First-principles data

compound	space group	case	theory	remark	result
fluorinated (001)-oriented m-HfO2 slab with 7.6 bridge-bonded F atoms per nm²	-	surface Hf atom (bonded to 2 F and 3 O, and to 2 F of the adsorbate; 0.8 Å below the adsorbate-free surface's top heavy atom) beside reacted F2 (split into 2 × F (on Hf)), θ = 0.95 nm⁻²	PBEsol ΔSCF on r2SCAN+rVV10 geometries	its lab check passed, but had no case like this; one of several forms of this termination; the surface is metastable, as it has a lower form; other products may be lower; less sure for a transition metal in a compound	Hf 4f7/2 relative binding energy (substrate line set to zero) 0.73 eV
reaction Ru(Me-amd)2(CO)2* → Ru(CH3NC(CH3)NCH2)(Me-amd)(CO)2* + H* on Al-terminated RuAl(100) precovered with 2.5 CH3 per nm²	-	1.61 nm² cell, Me-amd: N,N'-dimethylacetamidinate	harmonic transition-state theory on r2SCAN+rVV10//rev-vdW-DF2	the same calculation in rev-vdW-DF2 missed its lab check on clean surfaces' barriers; the barrier may be far too high, as the path may not begin at the reactant's lowest pose; may be too fast, as any rise to the separated fragments isn't counted	base-10 logarithm of the forward reaction rate constant in s⁻¹ at 200 °C -2.8; base-10 logarithm of the forward reaction rate constant in s⁻¹ at 300 °C 0.1; base-10 logarithm of the forward reaction rate constant in s⁻¹ at 400 °C 2.1
free-standing wurtzite (P6_3mc) AlN(0001) slab with 6 cation layers	-	(2×2) cell, OH⁻(ads) on the (+) face, H⁺(ads) on the (−) face, 4 of each per 33 Å²	PBEsol on r2SCAN+rVV10 geometries	not checked against measurements; unsure, as the film's gap is nearly or fully closed in r2SCAN+rVV10; includes the effect of the field from its faces' net charge; the bare film is only metastable	adsorption energy ΔE_ads of H2O on the bare slab, normalized per pair of surface charges added (negative if stabilizing) -4.043 eV
clean Ru(0001) surface	-	W atom (in C5O5W; bonded to 5 C, and to 3 Ru of the surface) of the adsorbed product of the step W(CO)6 → W(CO)5* + CO*, θ = 0.99 nm⁻²	r2SCAN on r2SCAN+rVV10 geometries	the product may have lower forms	W Bader charge (ground state) 1.43 e; final-state partial charge on W from Bader analysis, including the charge of the core hole 1.03 e; change in adsorbate Bader electron population from the ground state to the core-hole state (overestimates electron transfer) 1.05
α-cristobalite SiO2(101) with a single-silanol density of 4.9 nm⁻²	-	band of the Mo-H stretch of MoH bonded to three Cl and O (one mode per cell) at the reacting site after the step O-MoCl4* + SiH4 → O-MoHCl3* + SiH3Cl (earlier: MoCl5 binds at O-H and loses Cl as HCl), simulation cell of 1.6 nm²	r2SCAN+rVV10	such values missed their lab check in r2SCAN+rVV10; noisy force constants; the product may have lower forms	harmonic vibrational wavenumber ν̃ 1993 cm-1; ν_anh (Morse estimate) 1928 cm-1; harmonic wavenumber ν̃ of the deuterated analogue (D instead of H) 1418 cm-1
pristine GaN (10-10) facet	-	Si atom (bonded to 3 Cl and Si) of intact adsorbed Si2Cl6, θ = 1.01 nm⁻²	r2SCAN+rVV10	partly dissociated, with a bond stretched by over 18%; at best metastable, as a reacted form is lower	Si-Cl bond length (min) 2.03 Å; longest Si-Cl bond distance 2.13 Å; bond length d(Si-Si) 2.39 Å; height above the topmost non-hydrogen atom of the adsorbate-free surface 2.8 Å
Si diffusion along the Σ3 (112)[1-10] symmetric tilt grain boundary in bcc Mo	-	-	DFT (r2SCAN)	this method missed its lab check	relative stability of substitutional Si (energy above the lowest-energy Si state there) 0.00 eV; energy difference between the substitutional Si–vacancy pair on Mo sites and the most stable state of Si there 2.52 eV; energy of interstitial or interstitialcy Si above the most favourable Si configuration there 3.61 eV
Ge4Se3S	P-1	interstitial W, an ordered alloy	r2SCAN+rVV10	-	Bader charge of the W atom in charge state +4 1.18 e; Bader charge of the W atom in charge state +3 1.13 e; Bader charge of the W atom in charge state +2 1.09 e; Bader charge of the W atom in charge state +1 0.96 e; Bader charge of the W atom in charge state -2 0.80 e; Bader charge of the W atom in charge state -3 0.72 e
bare Ir(111)	-	band of the rock of CH3 bonded to O (2 modes per cell) at the reacting site before the step OMe* + H* → MeOH (earlier: MeOH dissociates at a bond to H), 1.0 nm² cell	rev-vdW-DF2	such values missed their lab check in r2SCAN+rVV10	intensity-weighted band center in the harmonic approximation 1096 cm-1
wurtzite zinc monoxide	-	complex formed by a substitutional copper impurity at the zinc site and an interstitial lithium atom, charge +1, spin 1/2, about C1 symmetry, nucleus: O with 1 Cu at 1.89 Å and 3 Zn at 1.98 to 2.04 Å, 1.89 Å from the atom with the most spin	r2SCAN on HSE06 geometries	in a test radical the isotropic part was over 25% off the all-electron value	isotropic part of the ¹⁷O hyperfine tensor -27.6 MHz; electron–nuclear dipolar coupling constant T for ¹⁷O (A∥ = A_iso + 2T) -16.7 MHz
c-elemental silicon	-	complex formed by a substitutional platinum dopant and a substitutional selenium dopant, charge +1, spin 1/2, about C1 symmetry, nucleus: Si with 4 Si at 2.35 to 2.38 Å, 3.85 Å from the atom with the most spin	PBEsol on HSE06 geometries	sensitive to the k-mesh; rough, as it's sensitive to the k-mesh; the isotropic part lacks core polarization	²⁹Si a_iso -16.5 MHz; A_dip(²⁹Si) (A∥ = A_iso + 2A_dip) -2.83 MHz
α-aluminium oxide	-	substitutional bismuth impurity at the aluminum site, overall spin moment 0 μB when the defect charge is 0, 1 μB when it is -1	HISS	such values missed their lab check	FWHM at 0 K of the luminescence from hole capture by a centre of charge -1 0.63 eV